Calculated properties

| Formula | Symmetry | System | Method | Result |
|---|---|---|---|---|
| Nb₈As₃P₅ | No. 35 | neutral missing P atom (site 1 of 3), 32-atom cell | DFT-r2SCAN | N(E) within ~0.4 eV of E_F 0.347 states/eV per atom |
| Fe₄Co₃NiPt₄ | No. 44 | - | DFT-r2SCAN | cell volume per atom 12.9 Å3/atom |